Calculated properties

With HISS, we obtain for the complex formed by substitutional gallium and substitutional gallium (Ga_Ge–Ga_Ge) in diamond-cubic Ge (net spin 1 μB at charge -1 and 0 μB at charge -2) (remark: the pair isn't bound at some charges; this method missed its lab check) an E(1−/2−) - E_VBM of 0.34 eV and an E_CBM - E(1−/2−) of 0.72 eV.
With HISS, we obtain for nitrogen substituting for oxygen near the interface of amorphous SiO2 on amorphous InGaZnO4 (0.8 Å into the amorphous InGaZnO4 from interface 1, at a site bonded to 1 Ga + 1 In + 1 Si) (remark: one site in one model; the glass itself may hold the carrier; includes a wider rearrangement of the stack; not converged with the cell's size; an unsure charge correction; the same calculation in HSE06 missed its lab check) a defect level (+5/-1) above EV of a-InGaZnO4 of 2.68 eV.